{"formula": "a-In-Sn-Zn-O (In:Sn:Zn = 1:1:1) containing an H_i defect", "case": "mean value for oxygen positions surrounded by 1 In, 1 Sn and 2 Zn", "xc": "r²SCAN", "remark": "a learned potential made the glass; not checked against measurements", "energy relative to the mean O site, charge state +1 [eV]": -0.08}
{"formula": "a-In-Sn-Zn-O (In:Sn:Zn = 3:1:2) containing an H_i defect", "case": "mean over O sites whose first shell is 2 In + 1 Sn", "xc": "r²SCAN", "remark": "a learned potential made the glass; not checked against measurements", "energy relative to the mean O site, charge state +1 [eV]": -0.17}
{"formula": "a-In-Si-O (In:Si = 5:1) containing an H_i defect", "case": "mean across O sites with 3 In in the first coordination shell", "xc": "r²SCAN", "remark": "a learned potential made the glass; not checked against measurements", "energy relative to the mean O site, charge state +1 [eV]": -0.40}